The (112) surface plane of CoTiP (Pnma) (spin polarisation off) was studied in r²SCAN, where its WF equals 4.27 eV.
NaHf2V2Ge2O (P4/nmm) was studied in r²SCAN, where its maximum local magnetic moment equals 0.91 μB, its magnetisation μ0M equals 0.00 T, its Fermi-level spin polarization magnitude equals 0.00 % and its energetic preference for ferromagnetism over the lowest-lying alternative ordering equals -13 meV per magnetic atom.
LaTiN2 (Pmmn) was studied in r²SCAN, where its cell volume per atom equals 14.0 Å³/atom.
Within r2SCAN+rVV10, the (211) surface of La3MgO (Pm-3m) is found to have a surface energy γ of 1.13 J m⁻².
Within r2SCAN+rVV10, the (0001) surface plane of W₄Ti₃Zr₃S₂₀ (P3) is found to have a surface energy γ of 0.15 J m⁻².
AlLiO₂ (P4₁2₁2) was studied in r²SCAN, where its density equals 2.63 g/cm3, its energy above the lowest-energy combination of other phases equals 11 meV/atom and its crystal binding energy relative to isolated atoms equals 5.67 eV atom⁻¹. In the lab, it shows a density of 2.55 g/cm³ (γ).
Within r2SCAN+rVV10, Na₃As (P6/mmm) is found to have a density of 1.84 g/cm3 and a crystal binding energy relative to isolated atoms of 2.07 eV atom⁻¹. In experiments on Na3As (Na3As type, P63/mmc), the density is 2.37 g/cm³ (X-ray density).
TlAg13In7Ga7O28 (P3) was studied in HSEsol, where its computed energy band gap equals 1.68 eV.